First-principles data

[PBEsol] InNiZnSc (space group F-43m): lowest optical phonon at the zone centre (negative if imaginary) = 111.3 cm⁻¹, electron-phonon coupling constant λ = 0.358, electrons' mean free path at 300 K = 5.873 nm
[r2SCAN] Ti3La4O12 (space group R-3), +2.25% isotropic strain within the (0001) plane: lowest optical phonon at the zone centre (negative if imaginary) = 66.22 cm⁻¹, mean electronic relative permittivity = 5.492, long-wavelength refractive index (mean over directions) = 2.343, birefringence (extraordinary less ordinary index) = -0.181
[r2SCAN] Ta2BaK2O7 (space group I4/mmm): lowest optical phonon at the zone centre (negative if imaginary) = 69.07 cm⁻¹
[PBEsol] TiAs (space group P-6m2): lowest optical phonon at the zone centre (negative if imaginary) = 262.2 cm⁻¹
[PBEsol] ordered Cd0.75Hg0.25Se (space group R3m): lowest optical phonon at the zone centre (negative if imaginary) = 21.62 cm⁻¹
[PET-OMat-S (machine-learned potential)] CuPd2Sc (space group I4/mmm): lowest optical phonon at the zone centre (negative if imaginary) = 118.7 cm⁻¹
[BEEF-vdW] 3R-NbSe2 (space group R3m): lowest optical phonon at the zone centre (negative if imaginary) = 123.8 cm⁻¹
[r2SCAN+D4] ordered Mg0.25Zn0.75Te (space group P-43m): lowest optical phonon at the zone centre (negative if imaginary) = 54.84 cm⁻¹, mean electronic relative permittivity = 7.021, long-wavelength refractive index (mean over directions) = 2.650, birefringence (extraordinary less ordinary index) = 0.000
[PBEsol] Cu3AsS4 (space group P-43m), +0.8% biaxial strain in the (001) plane: lowest optical phonon at the zone centre (negative if imaginary) = 80.87 cm⁻¹
[PET-OMAD-S (machine-learned potential)] Ga3IrY2 (space group Cm): lowest optical phonon at the zone centre (negative if imaginary) = 81.52 cm⁻¹
[PET-OMat-S (machine-learned potential)] MnSr2O3 (space group Immm), fixed Sr2CuO3 cell: lowest optical phonon at the zone centre (negative if imaginary) = 118.9 cm⁻¹
[PBEsol] ordered AlP0.5Sb0.5 (space group Cm), fixed Ga2PSb cell: lowest optical phonon at the zone centre (negative if imaginary) = 49.40 cm⁻¹
[PBEsol] AlGaZnSc (space group Pmmm): lowest optical phonon at the zone centre (negative if imaginary) = 127.3 cm⁻¹
[r2SCAN] RhNiAg4 (space group Pmmm), on the lattice of RhPdAg4 (remark: doubtful): lowest optical phonon at the zone centre (negative if imaginary) = 46.96 cm⁻¹
[r2SCAN] Pt4Hf (space group I4/m): lowest optical phonon at the zone centre (negative if imaginary) = 94.06 cm⁻¹
[HSE06] Nb5Hf (space group C2/m), -1.5% uniaxial strain along [100]: lowest optical phonon at the zone centre (negative if imaginary) = 85.12 cm⁻¹
[PET-OMat-S+D3(BJ) (machine-learned potential)] ordered In0.6Al0.4P0.4As0.6 (space group R3m), +1% isotropic strain within the (0001) plane: lowest optical phonon at the zone centre (negative if imaginary) = 34.98 cm⁻¹
[SevenNet-l3i5 (machine-learned potential)] Pd3Si2 (space group R-3m): lowest optical phonon at the zone centre (negative if imaginary) = 40.26 cm⁻¹
[LDA] ordered Nb0.25Ta0.75 (space group Immm), P = 8 GPa: lowest optical phonon at the zone centre (negative if imaginary) = 110.6 cm⁻¹
[PBEsol] ilmenite-type MgGeO3, under biaxial strain of +3% in the (10-10) plane, other dimensions fixed: lowest optical phonon at the zone centre (negative if imaginary) = 178.8 cm⁻¹
[PBEsol] Zr3AgZn2 (space group P4/mmm), -0.8% biaxial strain in the (001) plane: lowest optical phonon at the zone centre (negative if imaginary) = 75.48 cm⁻¹
[MACE-MPA-0 (machine-learned potential)] BaO3 (space group Aea2), at 5 GPa (remark: doubtful: it relaxed to a cell whose proportions differ from the given one's by over 8%): lowest optical phonon at the zone centre (negative if imaginary) = 43.88 cm⁻¹
[PET-OMat-S (machine-learned potential)] Ga3NiHf2 (space group R-3m): lowest optical phonon at the zone centre (negative if imaginary) = 81.53 cm⁻¹
[HISS] NbCoGa2 (space group P4/mmm): lowest optical phonon at the zone centre (negative if imaginary) = 118.3 cm⁻¹